Computed values

1. CaCoAuSiGe in P4̄m2, tetragonal, 2 + 2 superlattice: DFT (PBEsol) DOS within ~0.4 eV of EF 0.577 states/eV per atom, spin polarisation near the Fermi level -14.92 %, isotropic shear modulus μ (Hill approximation) 49.34 GPa, polycrystalline Young's modulus (Hill) 127.6 GPa, highest spin magnetic moment among all atomic sites 1.035 Bohr magnetons, isotropic Poisson ratio (VRH) 0.293